Calculations on Mn<sub>5</sub>Co (space group Cmmm, #65) with DFT (r2SCAN) yield a net magnetic moment μ of 0.0 μB per atom. Calculations on HfTiRe (space group P4/nmm) with DFT (r2SCAN) yield a calculated density of 12.93 g/cm3, an E<sub>compound</sub> − E<sub>competing</sub> phases of 115 meV/atom and a N(E<sub>F</sub>) of 0.83 per eV per atom. Calculations on Hf<sub>8</sub>Zr<sub>7</sub>TcO<sub>32</sub> (space group P1, #1) with hybrid DFT (HSE06) yield a calculated energy band gap of 3.5 eV. With DFT (r2SCAN), we obtain for ZrNb<sub>3</sub>Al<sub>2</sub>C<sub>2</sub> (space group P3m1, #156) a ΔE<sub>f</sub> of -0.6 eV per atom. Calculations on an YAg<sub>2</sub>(0 0 1) slab (space group I4/mmm, #139) with r2SCAN+rVV10 yield an E<sub>surf</sub> of 1.6 J m-2. Calculations on hexagonal Mg<sub>3</sub>BN<sub>3</sub> (compare: mixture) with RPBE yield a bandgap computed using the RPBE functional of 1.45 eV. Calculations on CuIn<sub>3</sub>Se<sub>5</sub> (space group P1, #1) with hybrid DFT (HSE06) yield a calculated min. direct gap of 1.24 eV, a calculated E<sub>gap</sub> with SO coupling of 1.18 eV, a calculated density of 5.35 g/cm3 and an E<sub>compound</sub> − E<sub>competing</sub> phases of 5 meV/atom. Measurements on CuIn3Se5 (phase not stated) find a band gap of 1.23 eV. Calculations on CaNiSn3 (space group Cmmm) with DFT (r2SCAN) yield a ΔE<sub>f</sub> of -0.4 eV per atom. Calculations on HgTi8Sn15O32 (space group Cm) with r2SCANh yield a ΔE<sub>f</sub> of -2.2 eV per atom. Calculations on a SrAuCd(2 1 0) slab (space group Pnma, #62) with DFT (r2SCAN) yield a work function Φ of 3.0 eV. Calculations on NaNb<sub>2</sub>TeSe<sub>3</sub> (space group P3m1, #156) with r2SCAN+rVV10 (remark: the magnetic order is undecided) yield a maximum local magnetic moment of 0.24 μ_B, a magnetisation μ<sub>0M</sub> of 0.00 T, a modulus of the electron spin polarization P(E<sub>F</sub>) of 0.00 % and a lowest energy among non-FM spin configurations, referenced to FM of -2 meV per magnetic atom. With r2SCAN0, we obtain for Sc<sub>8</sub>SbSi<sub>7</sub>O<sub>28</sub> (space group Cm, #8) (remark: the magnetic order is undecided) a net magnetic moment μ of 0.0 μB per atom.